* RbNaAg₂Br₄ (I222): r2SCAN+rVV10 hole mass (along b) 0.48 m_e, hole mass (along a) 0.61 m_e, hole mass (along c) 1.4 m_e
* SrAg5Al7 (Imm2): r2SCAN meta-GGA width of hyperbolic range 0.00 eV, mean interband ε2 from 800 to 2500 nm 46
* NaSn(HPO₄)F (Pnma): HSE06 hybrid DFT computed band gap 4.53 eV
* CaFe₂Ge₃ (Cmcm): r2SCAN meta-GGA nearest neighbours (Fe–Ge) 2.39 Å, nearest neighbours (Ca–Ge) 3.04 Å
* Ba₁₀Ge₇O₃ (P6̄m2): r2SCAN meta-GGA electrons per atom (filled shells, Ba 5p) 5.9, band centre from the Fermi level (filled shells, Ba 5p) -13.76 eV, electrons per atom (filled shells, Ge 4s) 1.6, band centre from the Fermi level (filled shells, Ge 4s) -7.85 eV, electrons per atom (filled shells, Ge 4p) 3.4, band centre from the Fermi level (filled shells, Ge 4p) -1.66 eV
* Ca2CuSn2 (C2/m): r2SCAN meta-GGA unscreened plasma energy of free electrons 3.35 eV, least unscreened plasma energy over polarisations 2.74 eV, lowest plasmon 12.76 eV, sunlight absorbed by an opaque piece 52 %, daylight through a 10 nm film 25 %, width of hyperbolic range 0.09 eV
* Y₄ZnIn₃ (P4/mmm): r2SCAN meta-GGA bulk modulus 64 GPa
* Zr₂Pd₂InSb (I4̄2d): r2SCAN meta-GGA electron mass (in the ab plane) 0.64 m_e, electron mass (along c) 0.59 m_e
* Zr₄InPN₂ (P6̄m2): r2SCAN meta-GGA interband ε2 (0.5 eV) 51, interband ε2 (0.75 eV) 38, interband ε2 (1 eV) 36, interband ε2 (1.25 eV) 33, interband ε2 (1.5 eV) 26, interband ε2 (2 eV) 20
* TiRu₄Al₃ (I4/mmm): r2SCAN meta-GGA interband ε2 (3 eV) 18, interband ε2 (5 eV) 8.5
* BaSr₂As₆ (Cmmm): r2SCAN+rVV10 absorption of a small sphere in water (400 to 700 nm) 14 μm²/μm³, absorption of a small sphere in water (700 to 1350 nm) 11 μm²/μm³
* Ce₃CI₅ (P1̄): r2SCAN+U shifted to the HSE06 gap refractive index at long wavelengths 2.62, electronic permittivity 6.86, refractive index at 589 nm 2.87, birefringence at long wavelengths 0.143, birefringence at 589 nm 0.525, onset of direct absorption at 1 per μm 0.78 eV